DFT results

formula, case, method, remark, result
silicon (100)-(2×1) with a single chlorine on each dimer atom, "etch step Cl2(g) → Cl (held as an anion, near the surface but with no covalent bond to it) + Cl (on the site's own Si and its neighbour Ge), with the surface's Si-Ge (the named bond) parted (the first reaction of Cl2 near the Si-Ge dimer bond of (*Ge)2(*GeCl)SiCl; Ge in place of three of the site's Si neighbours), lateral cell area of 1.18 nm²", rev-vdW-DF2//r2SCAN+rVV10, r2SCAN+rVV10 missed its lab check on barriers; another bond may react more easily, "forward activation barrier starting from the adsorbed reactant 0.51 eV; apparent activation barrier relative to the separated reactants 0.32 eV; E_a,rev 0.46 eV; overall barrier (largest rise from any state to a later one) 0.51 eV"
hydroxylated (101) surface of α-cristobalite SiO2 with 4.9 single silanol groups nm⁻², "etch step (*O)3Si(OH) + HCl(g) → (*O)3SiCl + H2O(g) (HCl replacing OH), lateral cell area of 1.63 nm²", r2SCAN+rVV10, this method missed its lab check on barriers, "forward activation barrier starting from the adsorbed reactant 0.99 eV; apparent activation barrier relative to the separated reactants 0.55 eV; activation energy of the reverse reaction, measured from the adsorbed products 0.64 eV; E_a,overall (largest rise from any state to a later one, incl. desorption) 0.99 eV"
amorphous Si3N4 with 4.3 NH2 and 4.3 NH per nm², "reaction C6H5S* + H2 → PhSH + H* at a full inhibitor layer of benzenethiol (bound by PhSH + NH2* → C6H5S* + NH3; 3.4 per nm²), 1.16 nm² cell", HSE06-D3(BJ)//r2SCAN+rVV10, r2SCAN+rVV10 missed its lab check on layers' densities and losses; its edge-sharing tetrahedra may be unusually reactive; one patch of a glass that a learned potential made; the slab has a lower form, "E_TS − E_IS, with the adsorbed state as initial state (IS) 2.28 eV; ΔE_TS (vs. separated reactants) 2.20 eV; reaction energy from the separated reactants to the adsorbed products 0.33 eV; overall energy change of reaction from isolated reactants to isolated products 1.18 eV; desorption energy E_des of the gas-phase product 0.86 eV"